DFT results

Calculations on a free-standing (112) film of 8 cation layers cut from tetragonal (P42/nmc) HfO2 (indexed on a 3.6 × 3.6 × 5.2 Å cell, with 5 H2O taken up on each face per 36 Å² cell) with r²SCAN+rVV10 (remark: not checked against measurements; the film left that phase as it relaxed, and what it became depends on the search) yield an excess stress per surface in the direction of the 5.04 Å cell edge (positive values tensile) of -1.15 N/m, a surface excess stress per side of the slab, at right angles to the 5.04 Å cell axis (negative if compressive) of -2.69 N/m and an unsigned excess shear stress τ per film face along the cell's 5.04 Å side of 0.02 N/m.

Calculations on an ordered monolayer of the alkyne C20H38 (Si-H* + R-C≡CH → Si-CH=CHR*, R = octadecyl) on H/Si(111) (1 ML, on-top sites) (areal density 5.21 nm⁻², 2-molecule supercell) with rev-vdW-DF2 (remark: this kind of calculation missed its lab check; such changes were mostly too negative) yield a ΔΦ (vacuum level shift, no band bending) of -1.14 eV.

With HSE06, we obtain for Ni atom adsorbed on the surface of a freestanding 1T-ZrS₂ monolayer (remark: a hybrid suits the metal reservoir poorly; not checked against measurements) a ΔH_f(q = 0) vs fcc Ni of 0.20 eV.

With r2SCAN, we obtain for Sr- and Mo-codoped o-ZrO₂ (Pca2₁), Sr at 6.25% and Mo at 6.25% of the cation sublattice (zero stress, single Zr₂₈Sr₂Mo₂O₆₄ SQS, single domain, axis 1 ∥ long axis, axis 3 ∥ P (fluorite reference)) (remark: not checked against measurements; the polar phase is strongly distorted) an elastic tensor component C44 of 52 GPa, an elastic tensor component C55 of 42 GPa and an elastic tensor component C66 of 78 GPa.

With transition-state theory on optB88-vdW//r²SCAN+rVV10, we obtain for the reaction C3H9Si* + H2 → C3H10Si + H* at a full inhibitor layer of hexamethyldisilazane (bound by SiMe3(NHSiMe3) + H* → SiC3H9* + SiC3H11N; 2.8 per nm²) on amorphous SiO₂ with 4.1 OH/nm² (lateral cell area 1.45 nm², under 10 Pa of gas) (remark: r2SCAN+rVV10 missed its lab check on layers' densities and losses; one patch of a glass that a learned potential made; the loss may only thin the layer; the slab has a lower form) a log10 of the net rate per site in s⁻¹ at 150 °C, for this reaction in the absence of competing ones of -26.6, a log10 of the net rate per site in s⁻¹ at 250 °C, for this reaction in the absence of competing ones of -20.9, a log10 of the net rate per site in s⁻¹ at 350 °C, for this reaction in the absence of competing ones of -17.1 and a log10 of the net rate per site in s⁻¹ at 450 °C, for this reaction in the absence of competing ones of -14.3.

With HSE06 + Boltzmann transport with a constant mean free path, we obtain for HfSb (#198) (DFT-r2SCAN optimised crystal structure) (remark: the same calculation in r2SCAN missed its lab check; the mean Hall coefficient's sign depends on the scattering that is assumed) an ordinary R_H (295 K, B → 0) of 1.09 ×10⁻¹⁰ m³/C.

Calculations on an O atom (bonded to 2 In and 1 Ga at 1.87 to 2.36 Å) in amorphous In-Ga-Zn oxide (In:Ga:Zn = 3:1:2) (defect-free, quenched sample 3) with LAK on r²SCAN geometries (remark: such values missed their lab check; a learned potential made the glass; the sign means little, as η is near 1) yield a nuclear quadrupole coupling constant C_Q of ¹⁷O of 1.78 MHz.

With r²SCAN on HSE06 geometries, we obtain for an arsenic atom occupying a silicon lattice site in beta-Si₃N₄ (charge 0, spin 1/2, about Cs symmetry, nucleus: N with 2 Si at 1.73 Å and 1 As at 1.84 Å, 1.84 Å from the atom with the most spin) (remark: this charge is never the stable one; in a test radical the isotropic part was over 25% off the all-electron value) an isotropic ¹⁴N hfcc of 34.4 MHz and a nitrogen-14 anisotropic hyperfine parameter (A∥ − a)/2 of 3.51 MHz.

With r²SCAN+rVV10, we obtain for polar orthorhombic (Pca21) ZrO2 with Si on 6.25% of the cation sites ((001) film at -1% biaxial strain, one quasi-random Zr30Si2O64 cell, uniform polarization reversal through the tetragonal structure) (remark: this method missed its lab check; real films switch at far lower fields) a theoretical intrinsic coercivity from the steepest slope of the polarization-reversal path, forward of 9.7 MV/cm and an intrinsic switching field from the maximum slope of the energy path, backward of 19.9 MV/cm.

With HSE06 ΔSCF on r²SCAN geometries, we obtain for an O atom (neighbours Ga at 1.90 Å (which has 4 O), In at 2.22 Å (6 O), In at 2.32 Å (6 O)) in amorphous oxide with a metal composition of In:Ga:Zn = 3:1:1 (undefected host, quenched structure no. 4) (remark: not checked against measurements; a learned potential made the glass) a core-electron binding energy shift ΔCEBE of O 1s from the O mean in the defect-free film of -0.48 eV.

Calculations on the reaction SiMe3(NEt2) → C7H18NSi* + H* (by C-H scission, with the H going to the surface's N; SiMe3(NEt2) = (diethylamino)trimethylsilane) on pristine TiN(100) (1.16 nm² of surface per supercell) with r²SCAN+rVV10 yield a H–N separation at the saddle point for the bond that forms of 1.25 Å, a C–H separation at the saddle point for the bond that breaks of 1.54 Å and a lower bound for the imaginary normal-mode frequency of the first-order saddle point of 1209 cm^-1.

Calculations on Rh_5 adsorbed on pristine rutile TiO₂(110) (lowest-lying isomer found, unreacted with the support) with PBEsol (remark: the same calculation in r2SCAN+rVV10 missed its lab check; depends on the slab's thickness) yield a cluster binding energy per atom vs. separated adatoms on the surface (positive = bound) of 1.39 eV, an energy to remove one atom from the cluster as an isolated adatom of 2.24 eV, an E_form per atom (vs. bulk metal) of 2.09 eV, an average energy per atom needed to remove all atoms of the cluster from the surface to vacuum as free atoms of 4.59 eV and an E_3 + E_2 − E_N (adsorbed clusters, N the total number of atoms) of 2.66 eV.